DFT results

Q: What does WC give for Cs2AgAuCd2Se4 in C2/m (remark: doubtful: it includes the strain energy of another functional's geometry)?
A: The alloy formation enthalpy from the Cmme parent compounds CsAuCdSe₂ and CsAgCdSe₂ is -2.447 meV per atom.